Simulation summary

SCAN run on IrRhGa8Al2 (I422) (remark: doubtful: it includes the strain energy of another functional's geometry) finished: enthalpy of mixing ΔH_mix from the I4/mcm end members IrGa₄Al and RhGa₄Al = -1.423 meV/atom